DFT-r2SCAN predicts that LiTaSe3 (R-3c) has an E_form of -0.88 eV per atom.
PET-OMAD-S+D3(BJ) (machine-learned potential) predicts that In2TeSe (R3m) has an E_form of -0.30 eV per atom.
r²SCAN+D3(BJ) gives Ga2TeSe (P-3m1) (remark: doubtful: it includes the strain energy of another functional's geometry) an E_form of -0.52 eV per atom.
r²SCAN+rVV10 gives TaMoS3Se (P3m1) (remark: doubtful: it includes the strain energy of another functional's geometry) an E_form of -1.03 eV per atom.
DFT-PBE predicts that Ni2GeSi (P2_1/m) (remark: doubtful: it includes the strain energy of another functional's geometry) has an E_form of -0.38 eV per atom.
WC predicts that MnFePt3Ni3 (P-4m2) (remark: doubtful: it includes the strain energy of another functional's geometry) has an E_form of -0.17 eV per atom.
DFT-PBEsol gives CdCO (I2_12_12_1) an E_form of 0.28 eV per atom.
DFT (LDA) gives PdNiSi (P3m1) (remark: doubtful: it includes the strain energy of another functional's geometry) an E_form of -0.50 eV per atom.
revPBE+D3(BJ) gives Ba2Sb (Pnma) (remark: doubtful: it includes the strain energy of another functional's geometry) an E_form of -0.82 eV per atom.
DFT-PBE predicts that CaIn2C2 (P2/m) has an E_form of 0.84 eV per atom.
DFT-PBEsol gives SrInSn (Pnma) an E_form of -0.55 eV per atom.
DFT-PBE predicts that Zn2Mn2N (Cmmm) has an E_form of 0.29 eV per atom.
DFT-r2SCAN gives mercury thiochromite (HgCr2S4) (Fd-3m) (remark: doubtful: it includes the strain energy of another functional's geometry) an E_form of -0.83 eV per atom.
DFT-r2SCAN predicts that Sr2PbSnO6 (Fm-3m) has an E_form of -2.15 eV per atom.
DFT-r2SCAN predicts that Fe3NiB2 (Cmcm) has an E_form of -0.23 eV per atom.
PET-OMAD-S+D3(BJ) (machine-learned potential) predicts that Ga4N3P (Imm2) has an E_form of -0.14 eV per atom.